a-In–Ga–Zn–O with cation ratio In:Ga:Zn = 5:1:6, O atom (bonded to 1 In and 3 Zn; 3.86 Å from the defect) at an O vacancy with one H 2.7 Å away (charge -1; as H on metal; the missing O was bonded to 1 In and 3 Zn; the metals nearest to the vacant site are Zn at 1.6 Å, Zn at 1.8 Å, In at 2.0 Å, Zn at 2.2 Å and Zn at 3.1 Å)
functional: r2SCAN
remark: not checked against measurements; a learned potential made the glass; it may ionize in a larger cell; metals trap two of the electrons, and in HSE06 such forms are almost never as stable as charge +1; without the cell's charged background, about 0.2 eV higher per unit of positive charge; with the core hole its sign may differ
initial-state chemical shift of the O 1s binding energy from its mean in the defect-free film: -0.02 eV
initial-state chemical shift of the O 1s XPS binding energy from the same atom's defect-free value: -0.10 eV

Mg/Si co-doped zinc-blende Al0.75Sc0.25N (4.17% Mg and 4.17% Si, as fractions of cation sites), stress-free, one quasi-random Al32Sc12Si2Mg2N48 cell
functional: r2SCAN+rVV10
cell volume divided by the number of cation sites: 22.68 Å^3

densified amorphous SiO2, reaction Si-O + HCl → Si-Cl + H-O of one molecule with one Si-O bond, at one 1.62 Å bond picked as typical, with the attacked Si bonded to 4 O, and the leaving O to 2 Si at an angle of 139° to the bond
functional: r2SCAN+rVV10
remark: this method missed its lab check on reaction energies; the glass is a bond-switching model; the attacked bond doesn't fully break
ΔG of reaction at 25 °C, 1 bar per gas: 2.45 eV
ΔG of reaction at 400 °C, 1 bar per gas: 3.06 eV
ΔG of reaction at 900 °C, 1 bar per gas: 3.85 eV

dissociation of adsorbed MoOCl4 into MoOCl3* and Cl* on Si-terminated Mo3Si(110) bearing 3.0 N(CH3)2 per nm², 1.35 nm² cell
functional: optB88-vdW//rev-vdW-DF2
remark: the same calculation in rev-vdW-DF2 missed its lab check on clean surfaces' barriers; the layer rearranges into a higher form than its reference, and a lower one may exist
Ea from the adsorbed reactant: 0.22 eV
Ea,app (from the gas-phase reactant): -3.06 eV
transition-state energy relative to that on the clean surface, both referenced to the gas phase: 0.39 eV

antipolar orthorhombic (Pbca) Hf0.5Zr0.5O2 doped with 3.12 cat.% Ba, charge-compensated by oxygen vacancies on 1.56% of the O sites, clamped to the polar phase's (001) plane at -2% biaxial strain, in its own lowest orientation, one quasi-random Zr16Hf15BaO63 cell
functional: r2SCAN+rVV10
cell volume divided by the number of cation sites: 33.65 Å^3
(σxx + σyy)/2 with z along the plane normal, tensile positive: 0.1 GPa

a shorted capacitor of wurtzite ZnO (0001) between NiAl(110) electrodes, 8 cation planes thick, CsCl-type NiAl strained to fit the film, abrupt single-domain model
functional: RPBE on r2SCAN+rVV10 geometries
remark: the same calculation in HSE06 missed its lab check; carriers spilled into the film in r2SCAN+rVV10, so barriers and fields reflect a pinned band edge, not the interface
electron injection barrier at the electrode from which the polarization points away: -1.04 eV
n-type Schottky barrier with polarisation pointing towards the interface: -0.06 eV
p-type Schottky barrier with polarisation pointing away from the interface: 1.95 eV
p-type SBH (polarization into the interface): 0.97 eV

transition state for diffusion of F into the Mo/Si-terminated tetragonal MoSi2(110) surface, the most weakly bound atom of an adsorbed layer of 5.6 F atoms/nm² (3 per cell), with the others left on the surface, between its most stable site on the surface and that 2.15 to 4.3 Å deep
functional: rev-vdW-DF2
remark: rough, as the saddle is mainly a motion of other atoms; the saddle leads to a state with a displaced host atom
lower frequency of the two F modes orthogonal to the reaction coordinate in a rigid host: 326 cm^-1
F vibrational frequency (higher of two transverse modes, frozen lattice): 370 cm^-1

TiO2:Mg,Sb (rutile, 2 Mg_Ti + 4 Sb_Ti in 12 f.u.), lowest arrangement found, stress-free, space group Pmmn, the ideal rutile cell's axes a ≤ b
functional: PBEsol on r2SCAN+rVV10 geometries
remark: this method missed its lab check
optical dielectric constant along the a axis: 5.24
electronic dielectric constant ε∞ along b: 5.24
clamped-ion dielectric constant in the c direction: 5.72

gaseous AlMeBr, name: bromo(methyl)aluminium
functional: binary-encounter-Bethe (BEB) theory on G0W0 levels//ωB97X-D3(BJ)
remark: not checked against measurements
total ionisation cross section σ_ion for 70 eV electrons: 11.1 Å²
total ionisation cross section σ_ion for 100 eV electrons: 10.3 Å²
total ionisation cross section σ_ion for 200 eV electrons: 7.57 Å²
total ionisation cross section σ_ion for 500 eV electrons: 4.20 Å²
total ionisation cross section σ_ion for 1000 eV electrons: 2.49 Å²

a-InGaZnO4 cooled at a rate of 3 × 10¹² K/s, Ga atom (with a share of the trapped electrons; neighbours O at 1.86, 1.87 and 1.91 Å; nearest metal In at 2.64 Å; 2.58 Å from the defect) at an O vacancy holding one H (charge -1; as H on metal; the missing O was bonded to 1 In, 1 Ga and 1 Zn; nearest metals Zn at 1.7 Å, In at 2.0 Å, Ga at 2.6 Å, Ga at 3.4 Å and Ga at 3.6 Å)
functional: LAK on r2SCAN geometries
remark: such values missed their lab check; a learned potential made the glass; metals trap two of the electrons, and in HSE06 such forms are almost never as stable as charge +1
⁷¹Ga QCC (C_Q): 29.7 MHz
asymmetry parameter η of the electric field gradient tensor: 0.16

the reaction CH2C(O)CHCC* → CHC(O)CHCC* + H* on Al/Ru-terminated RuAl(110)
functional: rev-vdW-DF2
C–H distance in the transition state, breaking bond: 1.52 Å
rigid-slab imaginary frequency at the first-order saddle point, given as a positive number: 896 cm^-1
net QTAIM charge on the adsorbate in the transition state: -2.27 e
ZPE difference between transition state and initial state: -0.16 eV

amorphous In-Ga-O with In:Ga = 3:1, O atom (of a hydroxyl; neighbours In at 2.13 Å (which has 6 O), Ga at 2.20 Å (5 O), In at 2.25 Å (6 O); H at 0.974 Å; 0.97 Å from the defect) at interstitial H (charge +1; as a hydroxyl; nearest metals Ga at 2.2 Å, In at 2.6 Å, In at 2.6 Å, In at 2.7 Å and In at 2.7 Å), 1 eV broadening, energy scale calibrated to ZnO's measured peak
functional: r2SCAN with a full core hole
remark: not checked against measurements; a learned potential made the glass
σ_peak (O K-edge absorption, 1st of 5 peaks): 1.33 Mb
maximum cross-section σ_max of O K-edge absorption peak 2 of 5: 0.80 Mb
O K-edge XANES peak cross-section (peak 3 of 5): 0.70 Mb
cross section at the 4th of 5 maxima in the O K-edge XANES: 0.74 Mb
cross section at the 5th of 5 maxima in the O K-edge XANES: 0.59 Mb

bare GaAs(110), C atom (bonded to 3 F and C; C-F 1.33 to 1.36 Å, C-C 1.53 Å) of intact adsorbed hexafluoroacetylacetone (enol), coverage 0.74 per nm²
functional: r2SCAN ΔSCF on r2SCAN+rVV10 geometries
remark: not checked against measurements; less sure, as electrons probably drifted into a level that the hole pulls down
C 1s CLS (reference: C in gas-phase Hhfac, bonded to 3 F and C, heavy-neighbour distances 1.34, 1.34, 1.34, 1.52 Å): -2.34 eV
final-state (screening) part of the C 1s shift (relative to C bonded to 3 F and C in gaseous Hhfac, 1.34, 1.34, 1.34 and 1.52 Å from its heavy neighbours): -1.84 eV

β-Si3N4(0001) with 6.0 NH2 and 6.0 NH per nm², etch step (*N)SiF3 + HCl(g) + H2O(g) → *NH + H2O(g) + SiClF3(g) (HCl breaking the last Si-N back bond, with H2O as the proton's relay; once the site has reacted with 2 HF; the site also has a dative bond), 1.50 nm² cell
functional: ωB97M-V//r2SCAN+rVV10
remark: not checked against measurements; other bonds change too; the by-product is still bonded; the reference surface relaxed to a lower form
reaction energy with products still adsorbed, relative to the separated reactants: -1.27 eV
E_des,total (both gaseous products): 1.34 eV

AlAs4In3 (space group P-43m), Al-site Ca (Ca_Al), an ordered alloy, with the pure elements as reservoirs
functional: HSE06
remark: not checked against measurements
defect formation enthalpy with the Fermi energy at midgap: 0.39 eV
most stable charge state with the Fermi level at midgap: -1 e
formation energy in the -1 charge state with the Fermi level at the valence band maximum: 0.91 eV

ferroelectric LiNbO3, Nb-site Ag (Ag_Nb)
functional: HSE06
remark: less sure for a partly filled d or f shell; the host's gap is unsure
(4-/3-) CTL above the VBM: 2.90 eV
(4-/3-) CTL below the CBM: 2.23 eV

heavily iodine-doped In2O3 (Ia-3) with 4.17% oxygen-site substitution (1.9×10²¹ cm⁻³), periodic array of neutral dopants, at the undoped r2SCAN lattice, no spin-orbit coupling
functional: LAK on r2SCAN geometries
remark: not checked against measurements
Fermi energy measured from the bottom of the conduction band for rigid filling of the undoped host bands with as many electrons: 1.654 eV
Fermi-level density of states N(EF) for the same number of electrons in rigid host bands: 2.4e+21 per eV per cm³

amorphous Ga-Zn-O with Ga:Zn = 5:1, Ga atom (bonded to 4 O; 3.82 Å from the defect) at interstitial H (charge -1; as H on metal; nearest metals Ga at 1.6 Å, Ga at 2.7 Å, Ga at 3.2 Å, Ga at 3.2 Å and Zn at 3.4 Å)
functional: LAK on r2SCAN geometries
remark: such values missed their lab check; a learned potential made the glass; usually not the lowest form at this charge; includes a lasting rearrangement of the glass
⁷¹Ga QCC (C_Q): 25.5 MHz

reaction Rh(Me-amd)(CO)2* + O* → Rh(CH3NC(CH3)NCH2)(CO)2* + OH* on Rh(111) precovered with 10.2 O per nm², 1.57 nm² cell, Me-amd: N,N'-dimethylacetamidinate
functional: RPBE//rev-vdW-DF2
remark: the barrier may be too high, as the path starts above the reactants' lowest state
activation barrier from reactants adsorbed at infinite separation: 0.03 eV

Si2Ta (space group P6_222), P at a vacancy trap on the Si sublattice, P next to 5 Ta and 7 Si, including the vacancy's formation, P taken from PH3 with release of H2, removed Si referred to the pure element
functional: PBEsol on rescaled r2SCAN geometries
remark: not checked against measurements
heat of solution without zero-point correction: -0.03 eV
energy of solution corrected for zero-point vibrations using r2SCAN frequencies: -0.21 eV

clean rutile TiO2(110) surface, F atom (in F4Mo; bonded to Mo; F-Mo 1.85 Å; one of 2 alike) of reacted MoF6 (split into F4MoO (with O from the slab, on O and Ti) and 2 × F (on Ti)), coverage 0.87 per nm²
functional: r2SCAN ΔSCF on r2SCAN+rVV10 geometries
remark: not checked against measurements; other products may be lower
F 1s BE shift (reference: F attached to Mo in MoF6 vapor): -3.05 eV
F 1s CLS in the initial-state approximation, relative to F bonded to Mo in isolated MoF6 molecules: -1.69 eV
core-hole screening part of the F 1s CLS relative to F bonded to Mo in an isolated MoF6 molecule: -1.36 eV

reconstructed SrO-terminated tetragonal SrTiO3(001) after hydroxylation, with bridging OH on two Sr and lattice OH, carrying 5.0 adsorbed HCl per nm², removal of one surface atom as H2O(g), 1.21 nm² cell
functional: HSE06//r2SCAN+rVV10
remark: not checked against measurements; a rebuilt layer, which a real surface needn't reach; an upper bound
lowest removal energy found among the sites, with any ligands supplied by the surface: 0.64 eV

aqueous-phase scission of the tin–oxygen bond in SnF3-OSn(OH)3 (a molecular model for SnO2) by the OH⁻ ion, 3 further explicit waters, etchant at 1 mol/L, hydrolysis
functional: PBE0-D3(BJ)/SMD//B3LYP-D4
remark: this method missed its lab check; the metal has fewer neighbors than in many solids, so may react far more easily than its film; the metal may hold too few waters; ωB97M-V's barriers on metals are below measured ones; forms with a further bridge, which can be much lower, were left out
Δ‡G at 25 °C (greatest increase from the reactants or any preceding local minimum): 68.1 kJ/mol
log10 of the reaction rate per bond in 1/s from the Eyring equation at 25 °C with 1 M etchant: 0.9

Zn at the Σ5 (310)[001] symmetric tilt grain boundary in fcc Al, substituting for Al 2.4 Å from the boundary plane, one solute atom per 1.01 nm²
functional: r2SCAN
remark: this method missed its lab check
ΔE_seg (bulk Al substitutional reference, negative = exothermic segregation): -0.04 eV